{"formula": "Au₈Ba₃Sn₃", "sg": "#12", "case": "Cu_Au (8-fold site), x_Cu = 6.25%", "xc": "PBEsol", "electronic DOS in a window of about ±0.4 eV centered on the Fermi energy [states/eV per atom]": 0.412}
{"formula": "S₂Ta", "case": "isolated sheet", "xc": "LDA", "electronic DOS in a window of about ±0.4 eV centered on the Fermi energy [states/eV per atom]": 0.460}
{"formula": "AgBaMg", "sg": "#139", "case": "Mgᵢ×, 30-atom supercell", "xc": "HSE06", "electronic DOS in a window of about ±0.4 eV centered on the Fermi energy [states/eV per atom]": 0.651}
{"formula": "Fe₅NiPt₆", "sg": "#65", "xc": "HSE06", "electronic DOS in a window of about ±0.4 eV centered on the Fermi energy [states/eV per atom]": 0.313, "degree of spin polarisation around EF [%]": -38.36, "largest atomic spin magnetic moment [μ_B]": 3.664}
{"formula": "TaMoC2", "sg": "P4/mmm", "xc": "MS-B86bl", "electronic DOS in a window of about ±0.4 eV centered on the Fermi energy [states/eV per atom]": 0.471}
{"formula": "Al₃CuGa₄La₂", "sg": "#115", "case": "V_Al× (5-fold site), 30-atom supercell", "xc": "r²SCAN", "remark": "doubtful: the average over energy may be far from the value at the Fermi level itself, and can even change the other way", "electronic DOS in a window of about ±0.4 eV centered on the Fermi energy [states/eV per atom]": 0.287}
{"formula": "Fe₁₁Si₅", "sg": "#221", "case": "Ge_Si (site 2 of 3), 1 of 10 replaced", "xc": "r²SCAN", "remark": "doubtful: the cell isn't fully relaxed", "electronic DOS in a window of about ±0.4 eV centered on the Fermi energy [states/eV per atom]": 0.762, "degree of spin polarisation around EF [%]": -28.26, "net magnetic moment of the simulation cell (spin only) [μ_B]": 40.03, "largest atomic spin magnetic moment [μ_B]": 2.720}
{"formula": "CdLa₂NiSb₄", "sg": "#115", "xc": "PBEsol", "electronic DOS in a window of about ±0.4 eV centered on the Fermi energy [states/eV per atom]": 0.442}
{"formula": "Au5Ag4", "sg": "I4/mmm", "xc": "LDA", "electronic DOS in a window of about ±0.4 eV centered on the Fermi energy [states/eV per atom]": 0.283}
{"formula": "Ag₃Pt₂", "sg": "#166", "case": "Cd_Ag (next to 6 Ag and 6 Pt), 1 of 21 replaced", "xc": "r²SCAN", "electronic DOS in a window of about ±0.4 eV centered on the Fermi energy [states/eV per atom]": 0.371}
{"formula": "La₃NiPd₂Sn₃", "sg": "#157", "case": "Sb_Sn, 1 of 9 replaced", "xc": "HSE06", "electronic DOS in a window of about ±0.4 eV centered on the Fermi energy [states/eV per atom]": 0.337}
{"formula": "GeSi₄Sn₃", "sg": "#35", "case": "V_Si× (next to 1 Ge, 2 Si and 1 Sn), 32-atom supercell", "xc": "r2SCAN+SOC", "electronic DOS in a window of about ±0.4 eV centered on the Fermi energy [states/eV per atom]": 0.198}
{"formula": "IrSn", "sg": "#164", "case": "Ge_Ir, 1 of 18 replaced", "xc": "r2SCAN+SOC", "electronic DOS in a window of about ±0.4 eV centered on the Fermi energy [states/eV per atom]": 0.466}
{"formula": "Ge₃Nb₄Si₅Ti₄", "sg": "#6", "case": "V_Nb× (next to 4 Ge, 2 Nb, 4 Si and 2 Ti), 32-atom supercell", "xc": "PBEsol", "electronic DOS in a window of about ±0.4 eV centered on the Fermi energy [states/eV per atom]": 0.633}
{"formula": "Ag3Sn", "sg": "I4/mmm", "case": "Zn substituting for Ag (site 1 of 2), 1 in 24", "xc": "PBEsol", "electronic DOS in a window of about ±0.4 eV centered on the Fermi energy [states/eV per atom]": 0.305}
{"formula": "ZrNiBi", "sg": "F-43m", "case": "Pt substituting for Ni, 1 in 8", "xc": "BEEF-vdW", "electronic DOS in a window of about ±0.4 eV centered on the Fermi energy [states/eV per atom]": 0.758}